First-principles data

[DSH] C2N2Se (Cmce): computed smallest direct gap = 7.111 eV
[HSE06+D3(BJ)] triclinic C10H8Cl2F2N2Pt (P-1, no. 2), at 0.5 GPa: computed smallest direct gap = 3.732 eV
[rMGGAC] triclinic C16H15 (P-1, no. 2), at 2 GPa: computed smallest direct gap = 1.319 eV
[rSCAN] orthorhombic GeSi5 (C222, no. 21), -1.5% biaxial strain in the (001) plane: computed smallest direct gap = 0.665 eV
[TPSS] tetragonal SrSc2ZrO6 (P4/mmm, no. 123), on the lattice of SrAl2ZrO6: computed smallest direct gap = 1.316 eV
[DFT-HSE06] Tl2VSCl5 (I4mm), +3% biaxial strain in the (001) plane: computed smallest direct gap = 2.040 eV, strain-induced change in total energy = 2.042 meV/atom, average in-plane normal stress (+ tensile, − compressive) = 0.433 GPa
[DSH] C2As2F12N2Te4 (P21/c): computed smallest direct gap = 3.239 eV
[HSEsol] monoclinic SnAsO4F (C2/m, no. 12): computed smallest direct gap = 4.168 eV